1. KLi2LaF6 (potassium lithium lanthanum fluoride) in P4/mmm, No. 123: DD-r2SCANH with spin-orbit coupling calculated E_gap 11.18 eV
2. CaLaSnH (calcium lanthanum tin hydride) in P4/nmm, No. 129: r2SCAN calculated E_gap 0.00 eV